Computed values

At the WC level, ZnCdTe$_2$ (R3m, No. 160) shows a theoretical smallest direct gap of 0.674 eV.
At the DFT (PBEsol) level, Ba2Ag2PBi (P-6m2) shows a V/N of 29 Å³ per atom.
At the DFT-LDA level, CrTi2HfN4 (P2/m) (-0.8% biaxial strain in the (001) plane) shows a net magnetic moment μ of 0.1 Bohr magnetons per atom.
At the PBE+D3 level, AgNa$_7$B$_4$O$_{10}$ (P1, No. 1) shows an average electron effective mass of 0.56 mₑ.
According to r2SCAN meta-GGA, PdNiGe (P4/nmm, No. 129) has a V/N of 14 Å³ per atom.
At the PET-OMAD-S+D3(BJ) (machine-learned potential) level, Al$_2$PAs (R3m, No. 160) shows a Voigt–Reuss–Hill shear modulus of 38.38 GPa, an E$_{VRH}$ of 99.22 GPa, a stiffness matrix element C11 of 140.2 GPa, a stiffness matrix element C12 of 54.79 GPa, a stiffness matrix element C13 of 45.26 GPa and a stiffness matrix element C33 of 146.9 GPa.
At the MACE-MPA-0 (machine-learned potential) level, Sn$_2$PbAu$_2$In (R3m, No. 160) shows a bulk modulus B$_0$ of 56 GPa.
At the DFT (PBE) level, NiPdCoFe (Pmmm, No. 47) shows a density of electronic states g(E) within roughly 0.2 eV on either side of the Fermi level of 0.679 states/eV per atom, an average Fermi velocity of 3.445 10⁵ m/s, a spin polarization ratio near the Fermi energy of -60.29 % and a highest spin moment of any atom of 2.838 μB.